Computed values

At the HSE06 on r²SCAN geometries level, a Zn atom (neighbours O at 1.91, 1.94 and 2.21 Å; H at 1.55 Å; nearest metal Zn at 2.77 Å; 1.55 Å from the defect) at an O vacancy holding one H (charge -1; as H on metal; the missing O was bonded to 2 In and 1 Zn; nearest metals In at 2.1 Å, In at 2.1 Å, Zn at 2.2 Å, Zn at 2.7 Å and Zn at 3.6 Å) in underdense amorphous InGaZnO₄ of density 4.75 g/cm³ (remark: such values missed their lab check; a learned potential made the glass; metals trap two of the electrons, and in HSE06 such forms are almost never as stable as charge +1) shows a nuclear quadrupole coupling constant C_Q of ⁶⁷Zn of 37.3 MHz and an electric field gradient asymmetry parameter of 0.82.